DFT results

polar o-phase (Pca21) Hf0.5Zr0.5O2 (100) film with 6 layers of metal ions and vacuum on both sides, P along c, Hf/Zr alternating planes, 1×2, bare, 2×Sm_Hf and 1×V_O per 51 Å² cell, dopants in the top cation layer at the undoped film's lower-vacuum-level face
functional: r2SCAN+rVV10
remark: this method missed its lab check; the doped film is only metastable; the doped film is only metastable with the dopants in the middle; includes a rearrangement of a face with the dopants in the middle
segregation energy from the film's middle (negative if favorable): -0.782 eV per Sm

isolated TiO2(101) slab of 6 cation layers cleaved from bulk anatase (I41/amd), 2×1 cell, bare, 2 Sm_Ti + 1 V_O per 39 Å² cell, dopants in the second cation layer
functional: r2SCAN+rVV10
remark: this method missed its lab check
segregation energy from the film's middle (negative if favorable): -0.226 eV per Sm

vacuum-separated ZrO2 (001) slab containing 6 cation layers and constructed from the monoclinic structure (space group P21/c), (2×1) surface supercell, unpassivated, 2 Sm_Zr + 1 V_O per 54 Å², dopants in the top cation layer
functional: PBEsol on r2SCAN+rVV10 geometries
remark: the same calculation in r2SCAN+rVV10 missed its lab check; the doped film is only metastable with the dopants in the middle; includes a rearrangement of a face with the dopants in the middle
segregation energy from the film's middle (negative if favorable): -0.527 eV per Sm